Calculated properties

At the r²SCAN level, Gd4Zr3O12 (01-2) in P-1, No. 2 (terminated by 2 O over O) shows an energy of occupied surface states above the valence band maximum of 0.40 eV and a mean in-plane tensile surface stress of 1.7 N/m.
At the r²SCAN level, YTa3N6 (10-1) in P2_1/m, No. 11 (terminated by N over Ta) shows an energy of occupied surface states above the valence band maximum of 0.31 eV and a mean in-plane tensile surface stress of 0.3 N/m.
According to r²SCAN, α-copper niobate (011) (terminated by O over O, Nb, O, NbO, 2 O, O and Nb) has an energy of occupied surface states above the valence band maximum of 0.16 eV, a depth of empty surface states below the conduction band minimum of 0.47 eV and a mean in-plane tensile surface stress of -0.8 N/m.
At the r2SCAN+U+rVV10 level, Cs3W2Cl9 (10-11) in P6_3/mmc, No. 194 (terminated by Cl over Cs) shows an energy of occupied surface states above the valence band maximum of 0.37 eV, a depth of empty surface states below the conduction band minimum of 0.25 eV and a mean in-plane tensile surface stress of 0.0 N/m.
At the r²SCAN level, the (40-1) surface of Nd2Ta2O7Cl2 in C2/m (ending in Cl over O) (remark: 4f levels left out) shows an energy of occupied surface states above the valence band maximum of 0.20 eV and a mean in-plane tensile surface stress of 0.6 N/m.
According to r2SCAN+U, SrNi2V2O8 (100) in I4_1cd, No. 110 (terminated by V over O) has an energy of occupied surface states above the valence band maximum of 0.50 eV, a depth of empty surface states below the conduction band minimum of 0.12 eV and a mean in-plane tensile surface stress of 3.9 N/m.
At the r²SCAN level, the (210) surface of GaNb3O9 in Pmc21 (ending in 2 O over O) shows an energy of occupied surface states above the valence band maximum of 0.47 eV and a mean in-plane tensile surface stress of 1.6 N/m.
According to r²SCAN, the (11-1) surface of InNbO4 in P2/c (ending in O over O and O) has an energy of occupied surface states above the valence band maximum of 0.25 eV and a mean in-plane tensile surface stress of 2.0 N/m.
According to r2SCAN+rVV10, the (111) face of cesium sodium yttrium chloride (Cs2NaYCl6) in Fm-3m, No. 225 (terminated by half a plane of Na over CsCl3) has an energy of occupied surface states above the valence band maximum of 0.17 eV and a mean in-plane tensile surface stress of 0.0 N/m.
At the r²SCAN level, Na4MoO2N2 (2-21) in P-1, No. 2 (terminated by Na (out of Na4MoO2) over N, Na3MoO2 (out of Na4MoO2) and N) shows an energy of occupied surface states above the valence band maximum of 0.54 eV, a depth of empty surface states below the conduction band minimum of 0.44 eV and a mean in-plane tensile surface stress of -0.2 N/m.
At the r2SCAN+rVV10 level, the (011) surface of CsGdSiS4 in P212121 (ending in half a plane of S over half a plane of Gd, S, Si, half a plane of S and S) shows an energy of occupied surface states above the valence band maximum of 0.29 eV and a mean in-plane tensile surface stress of 0.1 N/m.
According to r²SCAN, PbFCl-type zirconium oxysulfide (101) (terminated by S over O) has an energy of occupied surface states above the valence band maximum of 0.15 eV and a mean in-plane tensile surface stress of 4.1 N/m.